* Rb2NaMnF6 (space group I4/mmm): r²SCAN (remark: the magnetic order is undecided) magnetic moment per atom 0.40 μ_B/atom
* NaAg3Bi2O6 (space group C2/c): r²SCAN average volume per atom 16.6 Å^3/atom
* CsCaYCl6 (space group F-43m): PBE E_form -2.33 eV per atom
* KBaAs (space group P63/mmc): PBEsol band gap temperature coefficient near 300 K at fixed lattice 0.102 meV/K, PBEsol high-frequency dielectric constant 8.5, ε0 (PBEsol) 25.4, average polar phonon energy (PBEsol) 17 meV
* NaVF3 (space group Imma): r2SCAN+U E_form -2.99 eV per atom
* Li2MnSn3O8 (space group P2_1/c): a learned potential, on a structure that the potential relaxed and DFT didn't MLIP-relaxed volume (no DFT relaxation) 12.13 Å^3/atom, MLFF formation energy E_form of the MLFF-optimised structure without DFT re-optimisation -2.014 eV per atom, ΔE_MLIP vs. competing phases (MLIP-relaxed, not DFT-relaxed) 76 meV atom⁻¹
* CoIBr (space group Cc): r2SCAN+U max. AM spin splitting 0.27 eV, average AM spin splitting 0.059 eV, energy by which the lowest altermagnetic ordering is favored over its best non-AM competitor 6.4 meV per magnetic atom
* MnPd3N (space group Pm-3m): PBE maximum on-site magnetic moment 4.36 Bohr magnetons, spontaneous magnetization 0.00 T, abs(P(EF)) 0.0 %, magnetic energy difference ΔE = E_other − EFM (lowest-energy other order) -5 meV per magnetic atom
* Ba2La2NiTe2O12 (space group R-3): PBEsol+DMFT at 600 K, paramagnetic largest unscreened (instantaneous) local moment along one axis within DMFT 1.90 Bohr magnetons, largest long-lived local moment of the paramagnet along a single axis from dynamical mean-field theory 1.9 Bohr magnetons, DMFT band gap in the paramagnetic phase 3.9 eV
* SrLuCuCoO5 (space group P4mm): r2SCAN linear response, Monte Carlo T_N (linear response) 548 K
* monoclinic double perovskite Sr2SmNbO6: G0W0 from r2SCAN (remark: 4f levels left out) minimum direct band gap Eg (G0W0 on r2SCAN) 5.41 eV, difference between the direct and fundamental band gaps (G0W0 from r2SCAN) 0.08 eV
* Pr2Mg7Bi6 (space group P3m1): r²SCAN E_form -0.49 eV per atom
* La3Au3Bi4 (space group I-43d): HSE06 theoretical Eg 0.77 eV
* caesium tin chloride (CsSnCl3) (space group R-3c): PBE volumetric mass density 2.73 g/cm^3, formation energy ΔEcp relative to the most competing phases 20 meV atom⁻¹, cohesive energy 3.11 eV per atom; vs lab value: CsSnCl3 (monoclinic, P21/c): density 3.45 g/cm³ (single crystal, directly measured density)
* cubic trilithium bismuthide (space group Fm-3m): PBE magnetic moment per atom 0.00 μ_B/atom
* Cu2ZnTe3 (space group Imm2): r2SCAN+rVV10 theoretical Eg 0.00 eV